low-cristobalite SiO₂(101) with 4.9 single silanol groups per square nanometre, reaction O-VOCl2* + NH3 → O-VOCl(NH2)* + HCl (co-reactant's ligand exchange; following O-H* + VOCl3 → O-VOCl2* + HCl; the grafted V is bonded to one O of the surface), in-plane supercell area 1.63 nm²; rev-vdW-DF2//r²SCAN+rVV10 (remark: r2SCAN+rVV10 missed its lab check on barriers); transition-state energy relative to the adsorbed state 1.10 eV; ETS − E(separated reactants) 0.27 eV; energy barrier of the reverse surface reaction, from adsorbed products 0.20 eV; overall kinetic barrier for reaction and desorption (largest cumulative climb between any state and a later one) 1.36 eV